DFT results

Cd3Ga3Sb3SeS2 in Cm / SCAN (remark: doubtful: it includes the strain energy of another functional's geometry) / ΔH_mix relative to CdGaSbSe (R3m) and CdGaSbS (R3m): 0.062 meV/atom
Cd3Ga3Sb3Se2S in Cm / mBEEF (remark: doubtful: it includes the strain energy of another functional's geometry) / ΔH_mix relative to CdGaSbSe (R3m) and CdGaSbS (R3m): 1.072 meV/atom